When a neutral vacancy on the P sublattice (VP) in Ga3PAs2 (C222, #21) (24-atom host supercell) is calculated with r2SCAN, the average outward relaxation of the first-neighbor shell around the defect is -0.099 angstrom and the greatest distance moved by any host atom is 0.436 angstrom.
We ran r2SCAN on a vanadium-on-Ti substitution in ScTiNi (P-62m, #189) (site fraction 1/9) and found that its unit-cell edge length a is 6.285 angstrom, its lattice constant c is 4.382 angstrom, its average bond length at the dopant site (2 nearest neighbors) is 2.335 angstrom and its ΔV/V (per-atom volumes) is -0.511 %.
We ran HSE06 on a neutral vacancy on the Hf sublattice (v_Hf) in a sheet of HfVS2Se2 (36-atom host supercell) (remark: doubtful) and found that its work function φ is 6.13 eV.
When a 2D slab of WMoSeTe3 (Pmn2_1, #31) (thickness 1 layer) is calculated with SCAN, the direction-averaged hole mass mh (harmonic mean) is 0.533 m_0.
When a slab model of the (11-20) surface of Ba3Au (thickness ~14 Å, Ag replacing the outermost Au atoms) is calculated with PBEsol, the density of states within about 0.2 eV of the Fermi energy is 1.279 states/eV per atom.
When a Sb-on-Se substitution (SbSe) in SrGa2Se2Te2 (Cccm, #66) (site fraction 1/8) is calculated with r2SCAN, the net spin magnetisation per cell is 1 μ_B and the maximum local spin moment is 0.319 μ_B.
We ran PBEsol on ordered Zr3Mo1.5W0.5 (Amm2, #38) (remark: doubtful: it relaxed to a cell whose proportions differ from the given one's by over 8%) and found that its atomic volume is 18.9 A^3/atom.
When a Co-on-Cu substitution (CoCu) in CuO (P4_2/mmc, #131) (site fraction 1/16) is calculated with HSE06, the density of states within about 0.4 eV of the Fermi energy is 0.005 states/eV per atom, the net spin magnetisation per cell is 2 μ_B and the maximum local spin moment is 2.505 μ_B.
We ran r2SCAN on a Ge-on-P substitution (GeP) (site 2 of 2) in GaAl6P4As3 (Imm2, #44) (site fraction 1/8) and found that its substitution energy E_sub is 2.53 eV.
We ran HSE06 on Zr6CuBi2 (P31m, #157) and found that its density of states within about 0.4 eV of the Fermi energy is 0.587 states/eV per atom.
When KHS(11-20) surface (R3m, #160) (film 4.9 angstroms in thickness) is calculated with LDA (remark: doubtful: it includes the strain energy of another functional's geometry), the surface energy is 0.27 J m-2.
When BiO2(001) surface (C2/c, #15) (film 6.6 angstroms in thickness) is calculated with r2SCAN, the surface energy is 0.97 J m-2.
When a neutral vacancy on the Te sublattice (VTe) (next to 3 Ag and 3 Sb) in AgSbTe2 (P-3m1, #164) (supercell size: 36 atoms, reference: pure elements) is calculated with PET-OMat-S (machine-learned potential), the defect formation energy is -0.07 eV.
When neutral interstitial S (S_i) in ZrSnS2Se2 (Cm, #8) (24-atom host supercell) is calculated with B3LYP, the calculated max. energy gap near EF is 0.867 eV and the calculated gap between the highest occupied and lowest unoccupied levels is 0.867 eV.
When V2Cr2Al5 (Immm, #71) is calculated with PBEsol+SOC, the magnetization M is 0.20 μ_B/atom.
We ran HSE06 on Fe substituting for Ir in MoIr3 (P63/mmc) (1 in 18) and found that its density of states within about 0.4 eV of the Fermi energy is 0.435 states/eV per atom, its electron spin polarization in an energy window around EF is -1.60 %, its net spin magnetisation per cell is 1.665 μ_B and its maximum local spin moment is 3.151 μ_B.